| Formula | Space group | Case | Theory | Remark | Electron affinity (EA) [eV] | experimental value |
|---|---|---|---|---|---|---|
| Pb2Si3C5 | C2 | (100) surface, 3.7 Å film | PBE | - | 3.66 | - |
| CrBr3 (chromic bromide) | - | 2D slab | PBEsol | - | 4.55 | - |
| orthorhombic strontium tin oxide | Pnma | (001) surface, 11.6 Å film | rSCAN | - | 4.61 | - |
| Rb2CO3 | P63/mcm | (10-11) surface, 4.1 Å film | PBE | - | 0.77 | - |
| cubic indium mononitride | - | (110) surface, 8.8 Å film | HSE06 | - | 4.66 | InN (P63mc): electron affinity 5.8 eV |
| Ge2SSe | P21/m | sheet, 1 layer | rev-vdW-DF2 | - | 3.49 | - |
| fergusonite yttrium orthoniobate | C2/c | (110) surface, 4.8 Å film | PBE | - | 2.37 | - |
| periclase (magnesium monoxide) | - | (110) surface, 10.5 Å film | PBE+D3(BJ) | - | 2.60 | MgO (Fm-3m): electron affinity 1 eV |
| BaSbBr | Fdd2 | (010) surface, 10.2 Å film | PW91 | - | 3.21 | - |
| SnZnSe2 | R3m | 2D slab, 2 layers | r²SCAN+D3(BJ) | doubtful | 5.92 | - |
| SnO (tin(II) oxide) | Pmn21 | 2D slab, 3 layers | HSE06@PBE | - | 3.03 | SnO (P4/nmm): electron affinity 3.8 eV (printed film about 4 nm thick, UPS) |
| Ga2TeSe | P63mc | 2D slab, 3 layers | SCAN | doubtful | 4.77 | - |
| SnGe3 | P-3m1 | (10-10) surface, 14.4 Å film, hydrogen-capped | r2SCAN | - | 3.94 | - |
| HfO2 | - | (100) film, about 10 Å thick, with Se for the outermost O | AM05 | - | 4.94 | - |
| LaBiI6 | - | neutral La-on-Bi antisite in a sheet, 32-atom cell | PBE | - | 3.67 | - |
| GaAlAsP | Cm | (010) surface, 11.8 Å film | PBEsol | - | 4.37 | - |
| YAlO3 (yttrium monoaluminate) | R-3c | (11-20) surface, 5.3 Å film | r2SCAN | - | 1.95 | - |
| Al2SeS | - | 2D slab | HSE03 | doubtful | 3.86 | - |
| ilmenite-type lithium metatantalate | R-3 | (0001) surface, 9.7 Å film | PBEsol | - | 2.33 | - |
| HfTiO4 (hafnium titanate) | Pmn21 | (100) surface, 5.8 Å film | TPSS | - | 3.34 | - |
| SnSi2 | I41/amd | (101) surface, 8.0 Å film, hydrogen-capped | PBE0 | - | 3.05 | - |
| Ba2LaTaO6 | C2/m | (010) surface, 6.1 Å film | HSE06@PBE | - | 2.00 | - |
| PbS (lead monosulfide) | P63mc | (11-20) surface, 8.2 Å film | LAK | - | 3.16 | PbS (Fm-3m): electron affinity 4.6 eV (300 K) |
| B2O3 | R-3c | sheet, 2 layers | r²SCAN+rVV10 | - | 1.70 | - |